Formula	Symmetry	Theory	Result
tetragonal AlCoNi	I4mm	BEEF-vdW	net spin moment 0.4 μB per atom
tetragonal Ba₃O₁₀SrTi₄	I4/mmm	MACE-MPA-0 (machine-learned potential)	arithmetic mean of the Voigt and Reuss shear moduli 60.23 GPa; Young's modulus (Voigt–Reuss–Hill average) 153.7 GPa; second-order elastic constant C11 258.7 GPa; second-order elastic constant C12 74.56 GPa; second-order elastic constant C13 69.41 GPa; second-order elastic constant C33 135.6 GPa